C on Ga's site with added H near the interface of Al2O3 on cation-terminated In0.5Ga0.5As(001), 2.9 Å from interface 1 into the In0.5Ga0.5As, whose upper (001) face is cation-terminated and abuts Al2O3 | hybrid DFT (HSE06) (remark: one site in one model; shallow levels aren't counted; includes a wider rearrangement of the stack; the defect moves or rebonds away from this site) | charge state with minimum formation energy at the In0.5Ga0.5As VBM 2 e | lowest-energy charge state with the Fermi level at the In0.5Ga0.5As CBM 0.00 e